| formula | symmetry | functional | result |
|---|---|---|---|
| Ag2CdSnS4 | Pm | r2SCAN+rVV10 | DOS at E_F with SOC 0.015 per eV per atom |
| LiTl2AlCl6 | Fm-3m | r2SCAN shifted to the HSE06 gap | threshold energy for direct absorption of 10 per micrometer 5.74 eV; 589 nm absorption coefficient due to k-conserving transitions 0.00 per μm; theoretical maximum power conversion efficiency of a 0.5 μm thick solar cell from direct absorption 0.0 % |
| monoclinic Gd2WO6 | - | HSE06 hybrid DFT | theoretical min. direct gap 4.21 eV; theoretical band gap including spin-orbit coupling 4.08 eV |
| C10H13Cl3N4Ni | Cc | r2SCAN+rVV10 | E above hull 180 meV atom⁻¹; cohesive energy 4.62 eV per atom; ρ_calc 1.75 g/cc |
| AgAu3Al2 | C2/m | r2SCAN meta-GGA | Ag 4d orbital occupancy per atom 9.8; occupied Ag 4d band centre relative to E_F -4.91 eV; Au 5d orbital occupancy per atom 9.7; occupied Au 5d band centre relative to E_F -5.18 eV; Al 3p orbital occupancy per atom 2.4; occupied Al 3p band centre relative to E_F -4.35 eV |
| BaPdSb2 | Cmcm | r2SCAN+rVV10 | average QTAIM atomic volume of Ba 27.5 Å³; average QTAIM atomic volume of Pd 22.1 Å³; average QTAIM atomic volume of Sb 31.1 Å³ |
| Co2CuSnGe | Pmma | r2SCAN meta-GGA | saturation magnetization 0.19 T; degree of spin polarisation at the Fermi energy -1 % |
| GeSb2Se4 | R3m | r2SCAN+rVV10 | Ge 4s orbital occupancy per atom 1.8; DOS-weighted average of E − E_VBM over occupied Ge 4s states -7.15 eV; Ge 4p orbital occupancy per atom 2.0; Sb 5s orbital occupancy per atom 1.9; DOS-weighted average of E − E_VBM over occupied Sb 5s states -9.05 eV; Sb 5p orbital occupancy per atom 2.5 |
| Bi2MnTe4 | C2/m | r2SCAN+rVV10 | separation of the two highest valence bands in the VBM spin channel 0.00 eV |
| LaRhGa4Ge2 | P4/mmm | r2SCAN meta-GGA | Fermi-level DOS projected onto Ge 4p orbitals (per eV per Ge atom) 0.18 |
| ZrNi2B2 | I4/mmm | r2SCAN meta-GGA | DOS at the Fermi level 0.55 per eV per atom |
| ScRhPdZn | F-43m | r2SCAN meta-GGA | DOS at the Fermi level 0.45 per eV per atom |
| CsWBr6 | R3m | r2SCAN+U+rVV10 | Curie transition temperature 12 K; magnetic transition temperature (MFA) 16 K; Curie–Weiss temperature 16 K; bandwidth of the spin-wave dispersion 13 meV; spin stiffness D 69 meV Å²; A_ex 0.09 pJ/m |
| La2MoO4(SeO3)2 | P-1 | r2SCAN meta-GGA | nearest-neighbour Se–O distance 1.68 Å; nearest-neighbour Mo–O distance 1.75 Å; nearest-neighbour La–O distance 2.46 Å |
| Ta2Co3Au2 | R-3m | r2SCAN meta-GGA | optical reflectivity R at 450 nm 49 %; optical reflectivity R at 550 nm 50 %; optical reflectivity R at 633 nm 56 %; optical reflectivity R at 650 nm 56 % |
| LaMg3Ag2 | P6/mmm | r2SCAN meta-GGA | real dielectric function ε_1(633 nm) -13; imaginary part of the dielectric constant at a wavelength of 633 nm 13 |